Computed values

We ran RPBE on rescaled r2SCAN geometries on the Cu-F complex (substitutional Cu and off-center substitutional F on two Mo sites) in molybdenum (Mo) (space group Im-3m) (108-site cell, d_pair = 2.38 Å, site-to-site distance 3.15 Å, no host neighbors in common, CN(F–Mo) = 4) (remark: the same calculation in r2SCAN missed its lab check on indium's pairs in Cu and Ag; may include binding to the vacancy beside F; the interaction reaches far, so further shells and periodic images may matter) and found that its Eb (positive if bound) is 0.359 eV.